Computed values

Q: What does r²SCAN give for V_Ni× (11-fold site) in PtNi3Si4 in Amm2 (32-atom cell, μi = μi(pure element)) (remark: doubtful: it includes the strain energy of another functional's geometry)?
A: The formation energy E_f is 1.74 eV.

Task: estimate the GGA-PBE result for V_N× (next to 1 Al) in In2YAlN4 in P3m1 ((0001) biaxial strain ε = +1.5% (indexed on the ordered crystal's axes), 32 atoms per cell, elemental reference states).
Answer: formation energy E_f 3.41 eV

Q: What does GGA-PBEsol give for V_Te× (next to 1 Cd and 3 Zn) in CdZnTe2 in P3m1 (36-atom cell, μi = μi(pure element))?
A: The formation energy E_f is 2.72 eV.

Q: What does PET-OMAD-S (machine-learned potential) give for V_Zr× (site 1 of 2) in Zr4TiC5 in C2/m (30-atom cell, μi = μi(pure element))?
A: The formation energy E_f is 9.37 eV.

Q: What does GGA-PBE give for O_i× in LaPd2Ge2 in I4/mmm (25-atom cell, μi = μi(pure element))?
A: The formation energy E_f is -1.92 eV.

Task: estimate the LDA result for a neutral H interstitial in SiGe in C2/m (36-atom cell, Si-rich) (remark: doubtful: it includes the strain energy of another functional's geometry).
Answer: formation energy E_f 1.04 eV

Task: estimate the PET-OMAD-S (machine-learned potential) result for a neutral Na vacancy (next to 4 Al, 1 Ge, 4 Na and 4 Si) in Na2Al2SiGe in P4mm (24-atom cell, from the pure elements).
Answer: formation energy E_f 0.95 eV

Q: What does MACE-MPA-0 (machine-learned potential) give for V_O× in a sheet of Bi2OS2 (20-atom cell, μi = μi(pure element))?
A: The formation energy E_f is 3.30 eV.

Task: estimate the PET-OMat-S+D3(BJ) (machine-learned potential) result for V_Bi× in SnBi2Sb2Te7 in P-3m1 (36-atom cell, μi = μi(pure element)).
Answer: formation energy E_f 1.44 eV

Task: estimate the GGA-PBE result for V_Al× (6-fold site) in Sc2InAl2N5 in Cm (30-atom cell, μi = μi(pure element)).
Answer: formation energy E_f 6.91 eV

Task: estimate the rev-vdW-DF2 result for a neutral F interstitial in LiPtF6 in R-3 (32-atom cell, from the pure elements) (remark: doubtful: it includes the strain energy of another functional's geometry).
Answer: formation energy E_f 1.22 eV

Task: estimate the GGA-PBEsol result for V_N× (site 1 of 4) in GeSi2N4 in P2_1/m (28-atom cell, μi = μi(pure element)).
Answer: formation energy E_f 4.50 eV

Task: estimate the GGA-PBE result for N_C× in Ti3CN2 in C2/m (30-atom cell, μi = μi(pure element)) (remark: doubtful: it includes the strain energy of another functional's geometry).
Answer: formation energy E_f -1.67 eV

Q: What does PBE+D4 give for V_O× in AgO in P4_2/mmc (32-atom cell, O-rich growth conditions) (remark: doubtful: it includes the strain energy of another functional's geometry)?
A: The formation energy E_f is 0.62 eV.

Task: estimate the GGA-PBE result for V_S× (site 1 of 7) in W4S7Se in Pm (24-atom cell, μi = μi(pure element)) (remark: doubtful: it includes the strain energy of another functional's geometry).
Answer: formation energy E_f 3.10 eV

Q: What does revPBE+D3(BJ) give for Cu_i× in Ga2NAs in R3m (28-atom cell, μi = μi(pure element)) (remark: doubtful: it includes the strain energy of another functional's geometry)?
A: The formation energy E_f is 1.23 eV.

Q: What does GGA-PBEsol give for B_i× in TiMoN2 in P-3m1 (36-atom cell, μi = μi(pure element))?
A: The formation energy E_f is 2.12 eV.

Q: What does SevenNet-0 (machine-learned potential) give for V_Cu× in ZrCuSiAs in P4/nmm (32-atom cell, μi = μi(pure element))?
A: The formation energy E_f is 0.03 eV.

Task: estimate the PET-MAD-S 1.6 (machine-learned potential) result for V_Au× in AuCuAl4 in Cccm (36-atom cell, μi = μi(pure element)).
Answer: formation energy E_f 1.50 eV

Task: estimate the PET-MAD-S 1.6 (machine-learned potential) result for a neutral Mo-on-S antisite (next to 3 Mo) in TiMoS4 in P-6m2 (24-atom cell, from the pure elements) (remark: doubtful: it includes the strain energy of another functional's geometry).
Answer: formation energy E_f 3.40 eV

Task: estimate the PBE+D3 result for Mg_i× in MgCd2S2Se in Cm ((11-20) biaxial strain ε = -2.4% (indexed on the ordered crystal's axes), 24 atoms per cell, elemental reference states) (remark: doubtful: it includes the strain energy of another functional's geometry).
Answer: formation energy E_f 1.38 eV

Q: What does SevenNet-0 (machine-learned potential) give for V_Si× (site 1 of 2) in HfZrSi2O8 in I-4m2 (36-atom cell, μi = μi(pure element))?
A: The formation energy E_f is 14.35 eV.

Q: What does PET-OMat-S (machine-learned potential) give for a neutral Mn vacancy (site 1 of 2) in D022 Mn3Ga in I4/mmm (32-atom cell, Ga-rich)?
A: The formation energy E_f is 1.31 eV.

Q: What does r2SCAN+D4 give for S_Te× in SrCaSTe in R3m (28-atom cell, μi = μi(pure element)) (remark: doubtful: it includes the strain energy of another functional's geometry)?
A: The formation energy E_f is -0.84 eV.